Calculated properties

An ultrathin sheet of InS (indium monosulfide) (bilayer, 180° twist, S on top of In) was studied in HSE06 hybrid DFT, where its ionization potential equals 6.59 eV.

A sheet of AsSbSe2Te was studied in r2SCAN+D3(BJ) (remark: doubtful), where its ionization potential equals 5.64 eV.

An ultrathin sheet of MoSTe (bilayer, 180° twist, S on top of Mo) was studied in HSEsol (remark: doubtful), where its ionization potential equals 3.62 eV.

Within PBE+D3(BJ), an ultrathin sheet of SSeW (180°-twisted bilayer with S in the hollow position) (remark: doubtful) is found to have an ionization potential of 4.33 eV.

Within PBE+D3(BJ), an ultrathin sheet of MoTe2 (molybdenum ditelluride) is found to have an ionization potential of 4.83 eV.

An ultrathin sheet of SnTe2Zn (untwisted bilayer, Te facing a hollow of the other layer) was studied in PBEsol+D3 (remark: doubtful), where its ionization potential equals 5.72 eV.

Within r2SCAN+D3(BJ), an ultrathin sheet of GaInSSe (parallel bilayer, Se-on-S stacking) (remark: doubtful) is found to have an ionization potential of 6.52 eV.

Within DFT-LDA, an ultrathin sheet of GaSe (gallium(II) selenide) (180°-twisted bilayer with Se in the hollow position) is found to have an ionization potential of 5.43 eV.